- Y5BSe4 in I4/m, neutral antisite selenium on the boron sublattice, 40-atom simulation cell: DFT (r2SCAN) average outward relaxation of the first-neighbor shell around the defect 0.285 Å, largest atomic shift in the host crystal 0.303 Å
- VZr4N4(101) slab in I4/m, 7.6 Å thick layer: r²SCAN+rVV10 work function 3.35 eV
- Pd6CaAs4 in P-6m2, silicon replacing arsenic (9-fold site), on 1 of 12 sublattice sites: PBEsol+DMFT highest long-lived on-site d-electron moment in the paramagnetic (PM) phase 0.029 μB, largest equal-time local magnetic moment of any d shell 0.779 μB
- Pd3Ca2, (110) slab, thickness: approx. 9 Å: optB88-vdW work function 3.63 eV
- NbRuRhPt in Pmmm, neutral Ru vacancy, 32-atom cell: r²SCAN+SOC average DOS within approximately ±0.4 eV of the Fermi level 0.569 states/eV per atom
- Nb2WS6 in C2/m, sheet, 1 layer: MACE-MPA-0 (machine-learned potential) (remark: doubtful: it includes the strain energy of another functional's geometry) ΔHf -0.84 eV atom⁻¹
- Cs2InCl5 in P4/mmm, Te substituting for Cl (6-fold site), 1 in 20: DD-r²SCANH theoretical E_LUMO − E_HOMO 3.683 eV, M_tot per cell 1 μB, maximum atom-resolved spin moment 0.589 μB
- AlCr4AgS8 in F-43m, neutral chromium vacancy, 28-atom simulation cell: DFT (r2SCAN) (remark: not the ground state) M_tot per cell 18 μB, maximum atom-resolved spin moment 2.885 μB
- VHfO4(100) slab in C2/m, 6.0 Å thick layer: DFT (r2SCAN) CBM depth below vacuum 4.44 eV
- SnAlTi6C2 in Fm-3m: r²SCAN-L volume per atom 14.8 Å3/atom
- SnPd2Ti2 in R-3m: DFT (r2SCAN) ΔHf -0.58 eV atom⁻¹
- SnPb5Te6(010) slab in C2/m, 13.6 Å thick layer: BEEF-vdW CBM depth below vacuum 4.04 eV
- NiPdGe in P4/nmm, gold replacing nickel, on 1 of 8 sublattice sites: rev-vdW-DF2 (remark: doubtful: it includes the strain energy of another functional's geometry) substitution energy E_sub 1.54 eV
- Ca2Ge3O8 in C2/m: rigid-ion Morse (force field) modulus of rigidity (Hill average) 58.36 GPa, Hill-averaged Young's modulus 154.9 GPa, ν_VRH 0.327, longitudinal sound velocity vl (polycrystalline) 7.021 km s⁻¹, transverse acoustic velocity vT in polycrystalline form 3.562 km s⁻¹, Debye temperature (elastic) 521.7 K
- MgZnS2 in Pna21, neutral Zn-on-Mg antisite, 32-atom cell, from the pure elements: PET-OMat-S+D3(BJ) (machine-learned potential) formation energy 1.29 eV
- chalcopyrite silver gallium telluride, iron replacing silver, on 1 of 8 sublattice sites: DFT (PBEsol) substitution energy E_sub 1.20 eV
- Zr5Zn in P4/mmm, (110) surface, 6.7 Å film: PET-MAD-S 1.6 (machine-learned potential) surface energy 1.69 J m-2
- ZnLa2Ca(010) slab in Immm, 10.8 Å thick layer: DFT (r2SCAN) work function 2.77 eV
- Zn2CdMg2S5 in I-4m2, antimony replacing sulfur (next to 2 Cd and 2 Mg), on 1 of 25 sublattice sites: DFT (r2SCAN) M_tot per cell 1 μB, maximum atom-resolved spin moment 0.312 μB
- B-Ta2O5 in C2/c, Ir substituting for Ta, 1 in 8: DFT (LDA) (remark: doubtful) theoretical width of the largest electronic gap close to EF 1.306 eV; vs expt.: undoped Ta2O5 (phase not stated): band gap 3.9 eV
- Sc2Ni6B in Fm-3m, Ga substituting for B, 1 in 4: DFT (LDA) (remark: doubtful: it includes the strain energy of another functional's geometry) substitution energy E_sub 1.57 eV
- BiBaLi in P4/nmm, neutral bismuth vacancy, supercell size: 24 atoms, reference: pure elements: GAM (remark: doubtful) formation energy 2.54 eV
- VFe2Ni3 in P4/mmm: optPBE-vdW total magnetic moment per atom 1.03 μB/atom
- SnZnSi2O7 in C2/c, cadmium replacing zinc, on 1 of 4 sublattice sites: r²SCAN+rVV10 theoretical width of the largest electronic gap close to EF 3.535 eV, theoretical E_LUMO − E_HOMO 3.535 eV